Calculated properties

Formula & Symmetry & Case & Theory & Remark & Result \\
\hline
Zr$_{3}$Se & - & thin (110)-oriented layer, about 8 Å thick, with Sn for the outermost Zr & HSE06 hybrid DFT & - & DOS near E$_{F}$ (about ±0.2 eV) 0.310 states/eV per atom \\
SmRuGe(100) surface & P4/nmm & 4.3 Å film & DFT (PBEsol) & - & DOS near E$_{F}$ (about ±0.2 eV) 3.652 states/eV per atom; spin polarisation of the electronic states near the Fermi level 82.05 %; maximum local spin moment 5.541 μ_B \\
Cr$_{2}$Pd$_{2}$C & - & thin (10-11)-oriented layer, about 7 Å thick (on the ordered crystal's own axes), with Fe for the outermost Cr & HSE06 hybrid DFT & - & DOS near E$_{F}$ (about ±0.2 eV) 0.365 states/eV per atom; spin polarisation of the electronic states near the Fermi level 12.92 %; maximum local spin moment 2.959 μ_B \\
AsTe$_{2}$(10-10) surface & P-3m1 & 14.3 Å film & r2SCAN meta-GGA & doubtful & DOS near E$_{F}$ (about ±0.2 eV) 0.482 states/eV per atom \\
Ti$_{3}$Ni$_{3}$GeSi$_{2}$ & - & thin (10-10)-oriented layer, about 10 Å thick (on the ordered crystal's own axes), with Pb for the outermost Si & DFT (PBEsol) & - & DOS near E$_{F}$ (about ±0.2 eV) 0.840 states/eV per atom \\
ZrPt$_{6}$Zn$_{5}$(010) surface & Cmmm & 6.0 Å film & r2SCAN meta-GGA & - & DOS near E$_{F}$ (about ±0.2 eV) 0.521 states/eV per atom \\
D022 TaNi3 & I4/mmm & - & r2SCAN meta-GGA & - & DOS near E$_{F}$ (about ±0.2 eV) 0.364 states/eV per atom; ⟨v$_{F}$⟩ 4.521 10⁵ m/s \\
SnGeIn4Te8 & C2/m & sheet, 1 layer & LDA (VWN) & - & DOS near E$_{F}$ (about ±0.2 eV) 0.281 states/eV per atom \\
ZrTa$_{4}$C$_{5}$(001) surface & I4/mmm & 11.2 Å film & r²SCAN+SOC & - & DOS near E$_{F}$ (about ±0.2 eV) 0.478 states/eV per atom \\
Y$_{2}$PTe(11-20) surface & R-3m & 4.1 Å film & DFT-LDA & doubtful & DOS near E$_{F}$ (about ±0.2 eV) 0.855 states/eV per atom \\
UAu2Al2 & Cmme & (110) surface, 4.3 Å film & r2SCAN meta-GGA & not the ground state; doubtful: this method may have relaxed the cell to another structure than the given one & DOS near E$_{F}$ (about ±0.2 eV) 0.691 states/eV per atom; spin polarisation of the electronic states near the Fermi level 23.65 %; maximum local spin moment 2.796 μ_B \\
Mn$_{2}$FeGa & - & thin (110)-oriented layer, about 8 Å thick, with Sn for the outermost Ga & DFT (PBEsol) & doubtful: the cells may be in different spin or electronic states, so their differences needn't come from the stated change & DOS near E$_{F}$ (about ±0.2 eV) 0.859 states/eV per atom; spin polarisation of the electronic states near the Fermi level 3.37 %; maximum local spin moment 2.781 μ_B \\
InSn2 & I4/mmm & (001) surface, 7.4 Å film & LDA+SOC & doubtful & DOS near E$_{F}$ (about ±0.2 eV) 0.689 states/eV per atom \\
CoNiCu$_{2}$ & P-6m2 & - & HISS & doubtful: the cells may be in different spin or electronic states, so their differences needn't come from the stated change & DOS near E$_{F}$ (about ±0.2 eV) 0.355 states/eV per atom; spin polarisation of the electronic states near the Fermi level -45.58 %; maximum local spin moment 2.061 μ_B \\
Au2GeBi2 & P-1 & (100) surface, 7.9 Å film & DFT-LDA & - & DOS near E$_{F}$ (about ±0.2 eV) 0.357 states/eV per atom \\
RhCoCuAl$_{3}$ & Amm2 & - & DFT-LDA & - & DOS near E$_{F}$ (about ±0.2 eV) 0.510 states/eV per atom \\
Ni$_{3}$Cu$_{2}$(10-11) surface & R-3m & 8.5 Å film & DFT (PBEsol) & - & DOS near E$_{F}$ (about ±0.2 eV) 1.219 states/eV per atom; spin polarisation of the electronic states near the Fermi level -67.98 %; maximum local spin moment 0.702 μ_B \\
Y$_{3}$Zn$_{2}$Ga & - & thin (110)-oriented layer, about 8 Å thick, with Al for the outermost Ga & HSEsol & - & DOS near E$_{F}$ (about ±0.2 eV) 0.592 states/eV per atom \\
Hf2Zr3N5 & I4/mmm & (110) surface, 9.1 Å film & r2SCAN meta-GGA & - & DOS near E$_{F}$ (about ±0.2 eV) 0.377 states/eV per atom \\
Ir2Ni3 & R-3m & (10-11) surface, 6.8 Å film & r2SCAN meta-GGA & - & DOS near E$_{F}$ (about ±0.2 eV) 1.103 states/eV per atom; spin polarisation of the electronic states near the Fermi level -33.06 %; maximum local spin moment 0.976 μ_B \\
Y$_{3}$Rh$_{2}$Au$_{3}$ & - & thin (10-10)-oriented layer, about 12 Å thick (on the ordered crystal's own axes), with Pd for the outermost Rh & BEEF-vdW & doubtful & DOS near E$_{F}$ (about ±0.2 eV) 0.602 states/eV per atom \\
LuCuAl & P-62m & - & DFT (PBEsol) & doubtful & DOS near E$_{F}$ (about ±0.2 eV) 0.447 states/eV per atom \\
PdNi$_{2}$Al$_{3}$(101) surface & P4/mmm & 13.8 Å film & HSE06 hybrid DFT & - & DOS near E$_{F}$ (about ±0.2 eV) 0.316 states/eV per atom \\
VWMoGe$_{6}$(100) surface & Fmm2 & 9.3 Å film & MS0 & - & DOS near E$_{F}$ (about ±0.2 eV) 0.548 states/eV per atom; spin polarisation of the electronic states near the Fermi level -10.34 %; maximum local spin moment 2.159 μ_B \\
Zr3NbN4 & R-3m & (11-20) surface, 8.0 Å film & r²SCAN+rVV10 & - & DOS near E$_{F}$ (about ±0.2 eV) 0.526 states/eV per atom \\
Fe$_{5}$CoNi$_{4}$(110) surface & P4/mmm & 3.5 Å film & HSE06 hybrid DFT & - & DOS near E$_{F}$ (about ±0.2 eV) 0.253 states/eV per atom; spin polarisation of the electronic states near the Fermi level 17.20 %; maximum local spin moment 3.391 μ_B \\
ZrNiAuAl & - & (10-10) film, about 11 Å thick, with Zn for the outermost Au & HSE06 hybrid DFT & - & DOS near E$_{F}$ (about ±0.2 eV) 0.361 states/eV per atom \\
ordered CuS$_{0.5}$Te$_{0.5}$(110) surface & I-42d & 7.7 Å film & DFT (PBEsol) & - & DOS near E$_{F}$ (about ±0.2 eV) 0.517 states/eV per atom \\
Pd3AuSn6 & R-3m & (11-20) surface, 6.6 Å film & r2SCAN meta-GGA & doubtful & DOS near E$_{F}$ (about ±0.2 eV) 0.473 states/eV per atom \\
YIrSi(010) surface & Pnma & 6.3 Å film & HSE06 hybrid DFT & - & DOS near E$_{F}$ (about ±0.2 eV) 0.427 states/eV per atom \\
Ta$_{8}$Pt & I4/mmm & - & HSE12s & - & DOS near E$_{F}$ (about ±0.2 eV) 0.590 states/eV per atom \\
Hf$_{4}$InC$_{2}$Sb(11-20) surface & P-6m2 & 5.0 Å film & r2SCAN meta-GGA & - & DOS near E$_{F}$ (about ±0.2 eV) 0.488 states/eV per atom \\